Task: estimate the HSE06 hybrid DFT result for a pair made of an Y atom occupying a Hf lattice site and a F atom occupying an O lattice site (YHf–FO) in m-HfO2 (charge +1, spin 1/2, on the O site with 3 Hf at a mean 2.08 Å, about C1 symmetry, nucleus: Hf with 7 O at 2.06 to 2.18 Å, 2.13 Å from the atom with the most spin).
Answer: ∫(ρ↑ − ρ↓) dV over the atom's Voronoi cell -0.019 electrons, s-projected spin magnetization within the atom's PAW sphere -0.001 electrons, N_p↑ − N_p↓ in the atom's PAW sphere -0.001 electrons and d-orbital spin population in the atom's PAW sphere -0.019 electrons

Q: What does HSE06 hybrid DFT give for a Cr atom occupying a Ga lattice site (CrGa) in gallium arsenide (GaAs) (charge -1, spin 2, about Cs symmetry, nucleus: Ga with 4 As at 2.41 to 2.46 Å, 4.07 Å from the atom with the most spin, mean of 2 alike)?
A: The ∫(ρ↑ − ρ↓) dV over the atom's Voronoi cell is 0.014 electrons, the s-projected spin magnetization within the atom's PAW sphere is 0.006 electrons, the N_p↑ − N_p↓ in the atom's PAW sphere is 0.005 electrons and the d-orbital spin population in the atom's PAW sphere is 0.001 electrons.

Task: estimate the HSE06 hybrid DFT result for an Os atom occupying a Ti lattice site (OsTi) in antiferrodistortive SrTiO3 (charge +2, spin 1, about C1 symmetry, nucleus: Ti with 6 O at 1.88 to 2.01 Å, 3.94 Å from the atom with the most spin) (remark: some of the distortion may be the host's own).
Answer: ∫(ρ↑ − ρ↓) dV over the atom's Voronoi cell 0.006 electrons, N_p↑ − N_p↓ in the atom's PAW sphere -0.001 electrons and d-orbital spin population in the atom's PAW sphere 0.006 electrons

Q: What does r2SCAN on HSE06 geometries give for a pair made of a Ti atom occupying a Si lattice site and a Mg atom occupying a Si lattice site (TiSi–MgSi) in 4H-SiC (P63mc) (4H polytype, charge 0, spin 1, on the quasi-cubic site of Si and the quasi-cubic site of Si, about C1 symmetry, nucleus: C with 3 Si at 1.85 to 1.87 Å and 1 Mg at 2.14 Å, with the most spin) (remark: the ground state is unsure)?
A: The ∫(ρ↑ − ρ↓) dV over the atom's Voronoi cell is 0.464 electrons.

Task: estimate the r2SCAN on HSE06 geometries result for a pair made of an interstitial K atom and a Ge atom occupying a Si lattice site (K_i–Ge_Si) in α-quartz SiO2 (charge 0, spin 1/2, about C1 symmetry, nucleus: Si with 4 O at 1.60 to 1.65 Å, 3.3 Å from the atom with the most spin) (remark: this charge is never the stable one).
Answer: ∫(ρ↑ − ρ↓) dV over the atom's Voronoi cell 0.004 electrons

Task: estimate the PBEsol on HSE06 geometries result for a Co atom occupying a Hf lattice site (CoHf) in tetragonal HfSiO4 (I41/amd) (charge -2, spin 3/2, about Cs symmetry, nucleus: Co with 6 O at 2.05 to 2.33 Å, part of the defect and with the most spin).
Answer: ∫(ρ↑ − ρ↓) dV over the atom's Voronoi cell 2.676 electrons

Q: What does HSE06 hybrid DFT give for F on O's site next to Zr on La's site in hexagonal La2O3 (P-3m1) (charge +1, spin 1/2, on the O site with 6 La at a mean 2.73 Å, about C1 symmetry, nucleus: Zr with 5 O at 2.06 to 2.16 Å, part of the defect and with the most spin)?
A: The ∫(ρ↑ − ρ↓) dV over the atom's Voronoi cell is 0.317 electrons, the s-projected spin magnetization within the atom's PAW sphere is 0.031 electrons, the N_p↑ − N_p↓ in the atom's PAW sphere is 0.002 electrons, the d-orbital spin population in the atom's PAW sphere is 0.170 electrons and the f-orbital spin population in the atom's PAW sphere is 0.001 electrons.

Q: What does HSE06 hybrid DFT give for a substitutional S atom (SSi) in Si (charge +1, spin 1/2, about Td symmetry, nucleus: Si with 4 Si at 2.36 Å, 6.59 Å from the atom with the most spin, mean of 12 alike)?
A: The ∫(ρ↑ − ρ↓) dV over the atom's Voronoi cell is 0.000 electrons.

Q: What does PBEsol on HSE06 geometries give for Pt on Ga's site in zinc-blende GaP (F-43m) (charge -2, spin 1/2, about Cs symmetry, nucleus: Pt with 4 P at 2.32 to 2.33 Å, part of the defect and with the most spin)?
A: The ∫(ρ↑ − ρ↓) dV over the atom's Voronoi cell is 0.327 electrons.

Q: What does r2SCAN on HSE06 geometries give for a pair made of a Ge atom occupying a Ga lattice site and a Fe atom occupying a Ga lattice site (GeGa–FeGa) in gallium nitride (GaN) (charge +1, spin 5/2, about Cs symmetry, nucleus: Ga with 4 N at 1.94 to 1.95 Å, 3.18 Å from the atom with the most spin, mean of 2 alike)?
A: The ∫(ρ↑ − ρ↓) dV over the atom's Voronoi cell is 0.010 electrons.

Task: estimate the HSE06 hybrid DFT result for a pair made of a Sr atom occupying a Hf lattice site and a F atom occupying an O lattice site (SrHf–FO) in hafnium zirconium oxide (HfZrO4) (Pc) (polar orthorhombic phase, Hf and Zr in alternate (001) planes, charge 0, spin 1/2, on the O site with 2 Hf and 1 Zr at a mean 2.11 Å, about C1 symmetry, nucleus: Hf with 7 O at 2.01 to 2.25 Å, 2.19 Å from the atom with the most spin) (remark: this charge is never the stable one; the defect's images may have set the spin's place).
Answer: ∫(ρ↑ − ρ↓) dV over the atom's Voronoi cell -0.020 electrons, s-projected spin magnetization within the atom's PAW sphere -0.001 electrons, N_p↑ − N_p↓ in the atom's PAW sphere -0.001 electrons and d-orbital spin population in the atom's PAW sphere -0.019 electrons

Task: estimate the r2SCAN on HSE06 geometries result for a pair made of a substitutional N atom and a substitutional Ga atom (NGe–GaGe) in Ge (at the measured lattice, charge -1, spin 1/2, about C3v symmetry, nucleus: Ge with 4 Ge at 2.45 to 2.48 Å, 4.21 Å from the atom with the most spin, mean of 6 alike) (remark: the cell is far too small for this state; sensitive to the k-mesh).
Answer: ∫(ρ↑ − ρ↓) dV over the atom's Voronoi cell 0.017 electrons

Q: What does DD-PBE0 on HSE06 geometries give for a Pt atom occupying a Ga lattice site (PtGa) in beta-Ga2O3 (C2/m) (charge 0, spin 1/2, on the Ga site with 6 O at a mean 2.00 Å, about C1 symmetry, nucleus: Pt with 6 O at 2.01 to 2.29 Å, part of the defect and with the most spin)?
A: The ∫(ρ↑ − ρ↓) dV over the atom's Voronoi cell is 0.639 electrons.

Q: What does r2SCAN on HSE06 geometries give for a pair made of a substitutional Sn atom and a substitutional N atom (SnC–NC) in cubic C (Fd-3m) (charge 0, spin 1/2, about Cs symmetry, nucleus: Sn with 1 N at 1.85 Å and 3 C at 1.88 to 1.92 Å, part of the defect, 2.61 Å from the atom with the most spin)?
A: The ∫(ρ↑ − ρ↓) dV over the atom's Voronoi cell is 0.004 electrons.

Task: estimate the PBEsol on HSE06 geometries result for a pair made of a Hf atom occupying an Al lattice site and a Ge atom occupying an Al lattice site (HfAl–GeAl) in corundum (Al2O3) (charge +1, spin 1/2, about C3 symmetry, nucleus: Al with 6 O at 1.83 to 2.05 Å, 2.92 Å from the atom with the most spin, mean of 3 alike) (remark: this charge is never the stable one).
Answer: ∫(ρ↑ − ρ↓) dV over the atom's Voronoi cell -0.001 electrons

Q: What does HSE06 hybrid DFT give for a Nb atom occupying a Si lattice site (NbSi) in beta-Si3N4 (charge -1, spin 1, about Cs symmetry, nucleus: Si with 4 N at 1.67 to 1.76 Å, 3.02 Å from the atom with the most spin, mean of 2 alike)?
A: The ∫(ρ↑ − ρ↓) dV over the atom's Voronoi cell is 0.034 electrons, the s-projected spin magnetization within the atom's PAW sphere is 0.002 electrons, the N_p↑ − N_p↓ in the atom's PAW sphere is 0.004 electrons and the d-orbital spin population in the atom's PAW sphere is 0.007 electrons.